First-principles data

compound	space group	theory	electron occupation of the 4d subshell per zirconium atom	centre of gravity of the occupied Zr 4d states with respect to the Fermi energy [eV]	electron occupation of the 3d subshell per nickel atom	centre of gravity of the occupied Ni 3d states with respect to the Fermi energy [eV]	electron occupation of the 4s subshell per germanium atom	centre of gravity of the occupied Ge 4s states with respect to the Fermi energy [eV]
Zr2Ni3Ge	P63/mmc	r2SCAN meta-GGA	3.2	-2.59	8.8	-2.36	1.4	-9.92